DFT results

Sc2MnAlC [P4/mmm] by r2SCAN => zz component of the Sc electric-field-gradient tensor in its principal axis system -8.66 ×10²¹ V/m², ηQ(Sc) 0.16, magnitude of CQ(Sc) 46.1 MHz, highest nuclear quadrupole resonance frequency of scandium 9.84 MHz, zz component of the Mn electric-field-gradient tensor in its principal axis system -12.3 ×10²¹ V/m², ηQ(Mn) 0.00
K2NiF4-type Rb2NiF4 by r2SCAN+U => zz component of the Rb electric-field-gradient tensor in its principal axis system 0.063 ×10²¹ V/m², ηQ(Rb) 0.00, magnitude of CQ(Rb) 0.204 MHz, highest nuclear quadrupole resonance frequency of rubidium 0.102 MHz, zz component of the Ni electric-field-gradient tensor in its principal axis system -3.39 ×10²¹ V/m², ηQ(Ni) 0.00
ZnGa8 [I4/mmm] by r2SCAN => zz component of the Zn electric-field-gradient tensor in its principal axis system -3.13 ×10²¹ V/m², ηQ(Zn) 0.00, magnitude of CQ(Zn) 9.23 MHz, highest nuclear quadrupole resonance frequency of zinc 2.77 MHz
Sr3Cu2Fe2O5S2 [I4/mmm] by r2SCAN => zz component of the S electric-field-gradient tensor in its principal axis system 1.39 ×10²¹ V/m², ηQ(S) 0.00, magnitude of CQ(S) 2.34 MHz, highest nuclear quadrupole resonance frequency of sulfur 1.17 MHz
Hf10NbAlSb4 [I422] by r2SCAN => zz component of the Nb electric-field-gradient tensor in its principal axis system 1.03 ×10²¹ V/m², ηQ(Nb) 0.00, magnitude of CQ(Nb) 8.00 MHz, highest nuclear quadrupole resonance frequency of niobium 1.33 MHz, zz component of the Al electric-field-gradient tensor in its principal axis system -1.28 ×10²¹ V/m², ηQ(Al) 0.00
TaMnNi2 [P4/mmm] by r2SCAN => zz component of the Ta electric-field-gradient tensor in its principal axis system -0.27 ×10²¹ V/m², ηQ(Ta) 0.00, magnitude of CQ(Ta) 20.4 MHz, highest nuclear quadrupole resonance frequency of tantalum 4.38 MHz, zz component of the Mn electric-field-gradient tensor in its principal axis system 1.33 ×10²¹ V/m², ηQ(Mn) 0.00
CoNiAs [P4/nmm] by r2SCAN => zz component of the Co electric-field-gradient tensor in its principal axis system -2.46 ×10²¹ V/m², ηQ(Co) 0.43, magnitude of CQ(Co) 24.9 MHz, highest nuclear quadrupole resonance frequency of cobalt 5.24 MHz, zz component of the Ni electric-field-gradient tensor in its principal axis system -1.95 ×10²¹ V/m², ηQ(Ni) 0.75
Sr4In5Ge2 [P2/m] by r2SCAN => zz component of the Ge electric-field-gradient tensor in its principal axis system -5.93 ×10²¹ V/m², ηQ(Ge) 0.38, magnitude of CQ(Ge) 28.1 MHz, highest nuclear quadrupole resonance frequency of germanium 4.63 MHz
Pr2Co14Al3 [R-3m] by r2SCAN => zz component of the Al electric-field-gradient tensor in its principal axis system 2.19 ×10²¹ V/m², ηQ(Al) 0.44, magnitude of CQ(Al) 7.77 MHz, highest nuclear quadrupole resonance frequency of aluminum 2.25 MHz
K3NpSb2Se6 [C2/m] by r2SCAN+rVV10 => zz component of the Sb electric-field-gradient tensor in its principal axis system -2.21 ×10²¹ V/m², ηQ(Sb) 0.00, magnitude of CQ(Sb) 29.0 MHz, highest nuclear quadrupole resonance frequency of antimony 8.71 MHz
C17H12FNO [P-1] by r2SCAN+rVV10 => zz component of the O electric-field-gradient tensor in its principal axis system -15.1 ×10²¹ V/m², ηQ(O) 0.32, magnitude of CQ(O) 9.33 MHz, highest nuclear quadrupole resonance frequency of oxygen 2.75 MHz, zz component of the N electric-field-gradient tensor in its principal axis system -6.92 ×10²¹ V/m², ηQ(N) 0.40
TiRh6Ga [P4/mmm] by r2SCAN => zz component of the Ti electric-field-gradient tensor in its principal axis system -1.40 ×10²¹ V/m², ηQ(Ti) 0.00, magnitude of CQ(Ti) 8.35 MHz, highest nuclear quadrupole resonance frequency of titanium 1.79 MHz, zz component of the Ga electric-field-gradient tensor in its principal axis system 0.62 ×10²¹ V/m², ηQ(Ga) 0.00
BaPd2Se4 [P21/m] by r2SCAN+rVV10 => zz component of the Ba electric-field-gradient tensor in its principal axis system -3.61 ×10²¹ V/m², ηQ(Ba) 0.09, magnitude of CQ(Ba) 20.6 MHz, highest nuclear quadrupole resonance frequency of barium 10.3 MHz
RbLiUBr5 [C2/c] by r2SCAN+U => zz component of the Rb electric-field-gradient tensor in its principal axis system 4.17 ×10²¹ V/m², ηQ(Rb) 0.23, magnitude of CQ(Rb) 13.5 MHz, highest nuclear quadrupole resonance frequency of rubidium 6.80 MHz, zz component of the Li electric-field-gradient tensor in its principal axis system 0.023 ×10²¹ V/m², ηQ(Li) 0.76
FeNi2PtN [P4/mmm] by r2SCAN => zz component of the N electric-field-gradient tensor in its principal axis system -0.84 ×10²¹ V/m², ηQ(N) 0.00, magnitude of CQ(N) 0.414 MHz, highest nuclear quadrupole resonance frequency of nitrogen 0.311 MHz
Tl2MgHgI6 [R3] by r2SCAN+rVV10 => zz component of the Mg electric-field-gradient tensor in its principal axis system 1.06 ×10²¹ V/m², ηQ(Mg) 0.00, magnitude of CQ(Mg) 5.08 MHz, highest nuclear quadrupole resonance frequency of magnesium 1.52 MHz
LaZrAsO [P4/nmm] by r2SCAN => zz component of the La electric-field-gradient tensor in its principal axis system 8.09 ×10²¹ V/m², ηQ(La) 0.00, magnitude of CQ(La) 40.3 MHz, highest nuclear quadrupole resonance frequency of lanthanum 8.64 MHz, zz component of the Zr electric-field-gradient tensor in its principal axis system 7.13 ×10²¹ V/m², ηQ(Zr) 0.00
Mg2RhAg [P4/mmm] by r2SCAN => zz component of the Mg electric-field-gradient tensor in its principal axis system 1.13 ×10²¹ V/m², ηQ(Mg) 0.81, magnitude of CQ(Mg) 5.44 MHz, highest nuclear quadrupole resonance frequency of magnesium 1.48 MHz, zz component of the Rh electric-field-gradient tensor in its principal axis system -3.95 ×10²¹ V/m², ηQ(Rh) 0.00
TlBrF2 [C2/m] by r2SCAN+rVV10 => zz component of the F electric-field-gradient tensor in its principal axis system -9.27 ×10²¹ V/m², ηQ(F) 0.90
BaCaAl4O8 [Imm2] by r2SCAN => zz component of the Ba electric-field-gradient tensor in its principal axis system -11.3 ×10²¹ V/m², ηQ(Ba) 0.13, magnitude of CQ(Ba) 64.3 MHz, highest nuclear quadrupole resonance frequency of barium 32.3 MHz, zz component of the Ca electric-field-gradient tensor in its principal axis system -2.80 ×10²¹ V/m², ηQ(Ca) 0.34
Ba4La2Cu2O9 [P-4n2] by r2SCAN+U => zz component of the Ba electric-field-gradient tensor in its principal axis system -13.4 ×10²¹ V/m², ηQ(Ba) 0.72, magnitude of CQ(Ba) 76.4 MHz, highest nuclear quadrupole resonance frequency of barium 41.3 MHz, zz component of the La electric-field-gradient tensor in its principal axis system -6.63 ×10²¹ V/m², ηQ(La) 0.11
CdTiO3 [Pmc21] by r2SCAN => zz component of the Ti electric-field-gradient tensor in its principal axis system 0.81 ×10²¹ V/m², ηQ(Ti) 0.47, magnitude of CQ(Ti) 4.86 MHz, highest nuclear quadrupole resonance frequency of titanium 1.02 MHz
CrGeMoO6 [P42nm] by r2SCAN+U => zz component of the Cr electric-field-gradient tensor in its principal axis system -1.81 ×10²¹ V/m², ηQ(Cr) 0.61, magnitude of CQ(Cr) 6.56 MHz, highest nuclear quadrupole resonance frequency of chromium 3.48 MHz, zz component of the Ge electric-field-gradient tensor in its principal axis system 2.45 ×10²¹ V/m², ηQ(Ge) 0.32
Ti2Pd3Cu [P4mm] by r2SCAN => zz component of the Cu electric-field-gradient tensor in its principal axis system -2.22 ×10²¹ V/m², ηQ(Cu) 0.00, magnitude of CQ(Cu) 11.8 MHz, highest nuclear quadrupole resonance frequency of copper 5.91 MHz